First-principles data

According to r²SCAN, Ru at the Σ9 (111)/(-1-15)[1-10] asymmetric tilt grain boundary in fcc Cu (most stable site, one solute atom per 1.00 nm²) has a shortest Ru-Cu distance from the solute of 2.54 Å, a Bader charge of the Ru solute of -0.23 e, a Hirshfeld magnetic moment of the Ru solute of 0.00 μB and a Voronoi volume of the Ru solute of 12.8 Å³.